Computed values

## ordered Hg0.25Cd0.75S0.25Te0.75 (No. 160)
OFR2 results
formation energy: -0.43 eV/atom

## SrC2 (P42/mnm)
GW (G0W0@r2SCAN) results
theoretical band gap: 4.20 eV

## BeRuTi2 (No. 123)
DFT (LDA) results
density of states within about 0.4 eV of the Fermi level: 0.504 states/eV per atom

## ordered In0.8Ga0.2P0.6Sb0.4 (No. 160)
DFT-HSE06 results
volume: 28.2 Å³/atom

## SnSiO4 (I-4), at 2.5 GPa
DFT-r2SCAN results
volume: 15.9 Å³/atom

## NiFeSe2 (No. 115)
rVV10 results
remark: not the ground state
density of states within about 0.2 eV of the Fermi level: 0.863 states/eV per atom
mean Fermi velocity: 2.353 10⁵ m/s
spin polarisation near the Fermi level: 56.57 %
shear modulus (Hill average): 19.86 GPa
Young's modulus (Hill average): 50.45 GPa
elastic constant C11: 88.98 GPa

## ordered HfS1.25Te0.75 (No. 6), uniaxially strained by +1.6% along [100]
r2SCAN+D3(BJ) results
volume: 26.2 Å³/atom

## VNi (P2/m)
DFT-r2SCAN results
density: 7.846 g/cm³
mean distance to the nearest neighbour: 2.494 Å
lattice constant a: 4.490 Å
lattice constant b: 2.494 Å
lattice constant c: 6.347 Å
β of the conventional cell: 101.7 °

## Ba2IrH5 (I4mm)
DFT-HSE06 results
theoretical band gap: 0.73 eV

## K2AgAuTe2 (No. 187)
optB88-vdW results
volume: 32.0 Å³/atom

## TiNbTa4 (F-43m)
DFT-r2SCAN results
density of states within about 0.2 eV of the Fermi level: 1.665 states/eV per atom

## ordered Hg0.4Cd0.6S0.8Se0.2 (No. 160), biaxial ε∥ = +1%, (0001) plane
DFT-PBEsol results
volume: 25.9 Å³/atom